DFT results

Q: What does r2SCAN give for a Ga atom (neighbours O at 1.82, 1.87 and 1.91 Å; H at 1.57 Å; nearest metal In at 2.91 Å; 1.57 Å from the defect) at interstitial H (charge -1; as H on metal; nearest metals Ga at 1.6 Å, In at 2.1 Å, In at 2.7 Å, Zn at 3.3 Å and In at 3.4 Å) in glassy InGaZnO4 (remark: such values missed their lab check; a learned potential made the glass; usually not the lowest form at this charge)?
A: The C_Q(⁷¹Ga) is 21.7 MHz and the η (EFG) is 0.54.